Calculated properties

Compound  Symmetry  Functional  Result
KFeO3  R-3, no. 148  r2SCAN  theoretical density 3.65 g/cm³; cohesive energy Ec 4.27 eV atom⁻¹
B7Se2  C2/m  r²SCAN+rVV10  theoretical density 3.76 g/cm³; decomposition energy ΔEd (compound minus competing phases) 28 meV/atom; cohesive energy Ec 5.63 eV atom⁻¹; density of states at the Fermi level 0.06 per eV per atom